Calculated properties

## Ba2Rh3Pd (R-3m)
r2SCAN+rVV10 results
atomic volume: 20 Å³/atom